Computed values

formula  space group  case  method  computed energy gap [eV]
Ba2F5  Ibam  -  hybrid DFT (HSE06)  0.00
BaAuMg2Si  I4mm  with the lattice vectors of BaAuIn2Si  MS2  0.00
PbCdZn6Se8  P-42m  -  PBEsol+U  0.26
ordered Ga0.25Al0.75P0.5Sb0.5  R3m  -  r2SCANh  0.64